DFT results

Compound  Space group  Theory  Remark  Result
bismuth iron molybdenum oxide (Bi2Fe2Mo2O13)  P312, #149  r2SCAN  the magnetic order is undecided  min(E_non-FM) − EFM -54 meV per magnetic atom
potassium gold telluride (KAuTe)  P63/mmc, #194  HSEsol  -  ρ 6.59 g/cm³; decomposition energy (negative if stable) -63 meV/atom
barium platinum titanium oxide (Ba2PtTiO5)  Pmm2, #25  HSE06  -  magnetic moment per atom 0.00 μB/atom
PdVAsO6  P312, #149  r2SCAN+U  -  ρ 5.74 g/cm³; decomposition energy (negative if stable) 90 meV/atom